DFT results

Crystal  Symmetry  Case  Method  Remark  Result
Mn<sub>2</sub>Au<sub>5</sub>  No. 12  AFM, alternating (010) planes  DFT-PBEsol  -  reflectivity R(λ = 589 nm) 62.34 %; refractive index at 589 nm 3.085; extinction coefficient at 589 nm 4.010; refractive index at 193 nm 1.162; extinction coefficient at 193 nm 1.620
Ce2FeGe4  Amm2  -  AM05+U  -  net spin moment 0.10 μ_B/atom
CaPb<sub>4</sub>S<sub>5</sub>  No. 87  -  TM  -  cell volume per atom 25.6 Å^3/atom
Ca<sub>3</sub>In<sub>2</sub>O<sub>6</sub>  No. 139  -  DFT-PBEsol  -  cell volume per atom 14.4 Å^3/atom
δ-vanadium oxyphosphate  -  uniaxial [001] strain of +2%, laterally clamped  DFT-PBEsol  without LO-TO splitting  ω<sub>max</sub>(Γ) 1179 1/cm
PbZn<sub>5</sub>Se<sub>2</sub>Te<sub>4</sub>  No. 156  -  DFT-r2SCAN  -  calculated band gap 0.33 eV
V2Pt2Se5Te3  P3m1  -  OFR2  -  net spin moment 0.23 μ_B/atom
CaSb  No. 194  +4.5% isotropic strain within the (0001) plane  PET-OMat-S (machine-learned potential)  -  strain energy 21.75 meV atom⁻¹; mean in-plane stress (negative in compression) 1.512 GPa